DFT results

Crystal	Functional	d_min(Ru–Al), adsorbate Ru to surface Al [Å]	Shortest Ru(adsorbate)–Ru(surface) bond length [Å]	d_min(C–Al), adsorbate C to surface Al [Å]	Longest intra-adsorbate C-C bond length [Å]	Maximum Ru-C bond length within the adsorbate [Å]
Ru(cyclo[C(CHCH3)CHCHCHCH]) adsorbed on Al-terminated RuAl(100)	rev-vdW-DF2	2.40	2.94	2.14	1.54	2.43